Computed values

DFT-r2SCAN predicts that a Na/InAs(110) Schottky junction has an interfacial energy σ of -0.962 J/m2.
DFT-r2SCAN predicts that a PtGa2/Ga2AsP(001) Schottky junction has an interfacial energy σ of 0.909 J/m2.
DFT-r2SCAN gives a ZrC/InGaP2(110) Schottky junction an interfacial energy σ of 0.498 J/m2.
DFT-r2SCAN gives α-FeSi2 on Ge(111) an interfacial energy σ of 1.75 J/m2.
DFT-r2SCAN gives a Pt/BAs(001) Schottky junction an interfacial energy σ of -0.422 J/m2.
DFT-r2SCAN gives a Cr3Si/In2AsP(110) Schottky junction an interfacial energy σ of 1.97 J/m2.
DFT-r2SCAN predicts that a W/CdZnTe2(001) Schottky junction has an interfacial energy σ of 2.09 J/m2.
DFT-r2SCAN gives a HfB2/InGaP2(001) Schottky junction an interfacial energy σ of 1.34 J/m2.
DFT-r2SCAN gives a Mo3Si/InP(100) Schottky junction an interfacial energy σ of 0.973 J/m2.
DFT-r2SCAN predicts that a Ru/CdSe(10-10) Schottky junction has an interfacial energy σ of 1.53 J/m2.
DFT-r2SCAN gives a PtGa2/AlSb(110) Schottky junction an interfacial energy σ of 0.540 J/m2.
DFT-r2SCAN gives Mo3Si on Si(110) an interfacial energy σ of 1.28 J/m2.
DFT-r2SCAN gives an ErSi/Ge(111) Schottky junction an interfacial energy σ of 0.488 J/m2.
DFT-r2SCAN predicts that a Sc/Si(100) Schottky junction has an interfacial energy σ of -2.00 J/m2.
DFT-r2SCAN gives Zn on InP(001) an interfacial energy σ of 0.532 J/m2.
DFT-r2SCAN gives a PdGe/InAlP2(001) Schottky junction an interfacial energy σ of 0.695 J/m2.
DFT-r2SCAN gives a Na/Si(100) Schottky junction an interfacial energy σ of 0.353 J/m2.
DFT-r2SCAN gives a C49-TiSi2/ZnSe(001) Schottky junction an interfacial energy σ of -0.0895 J/m2.
DFT-r2SCAN gives a Hf5Ge3/SiGe(100) Schottky junction an interfacial energy σ of 0.819 J/m2.
DFT-r2SCAN predicts that a W/Cd2SeTe(110) Schottky junction has an interfacial energy σ of 2.01 J/m2.
DFT-r2SCAN predicts that an Os/BAs(001) Schottky junction has an interfacial energy σ of 1.73 J/m2.
DFT-r2SCAN gives Cu/Ru an interfacial energy γ of 1.05 J/m2 and a work of separation W_sep of 3.36 J/m2.
DFT-r2SCAN predicts that a WC/AlGaAs2(001) Schottky junction has an interfacial energy σ of 2.48 J/m2.
DFT-r2SCAN gives a Gd/BP(001) Schottky junction an interfacial energy σ of -0.920 J/m2.